DFT results

TlAgMnBr5 [C2/c]; r2SCAN+U+rVV10; E_form -0.76 eV per atom